monoclinic La2HfO4 [Cm] / DFT (r2SCAN) (remark: the magnetic order is undecided) / magnetic moment: 0.04 μB per atom
cubic Li6SbH2I [Fm-3m] / r2SCAN+rVV10 / magnetic moment: 0.00 μB per atom
tetragonal W2FeB2 [P4/mbm] / DFT (r2SCAN) / magnetic moment: 0.00 μB per atom
rhombohedral Ta4Nb2Fe7H3 [R32] / DFT (r2SCAN) / magnetic moment: 0.00 μB per atom